First-principles data

r²SCAN+rVV10 predicts that O3 on the unpassivated, W-terminated (0001) surface of WC (coverage 1.14 per nm², reacted: split into 3 × O (on W), 2 O-O bonds opened) has a nonlocal dispersion term of the adsorption energy of -0.32 eV.